DFT results

CdZn3Se3Te in P3m1, (11-20) surface, 10.3 Å film; HSE; surface energy 0.15 J/m2
Ir3PtGa4 in #123, (110) surface plane, 6.2 Å slab; GGA-PBEsol; surface energy 1.74 J/m2
ScNb2Si2 in #127, (100) surface plane, 17.1 Å slab; HSE (remark: doubtful: it includes the strain energy of another functional's geometry); surface energy 2.79 J/m2
Pt in #139, (110) surface plane, 21.3 Å slab; GGA-PBEsol; surface energy 1.76 J/m2; vs lab value: Pt (phase not stated): mean surface energy 2.28 J/m² (at melting point)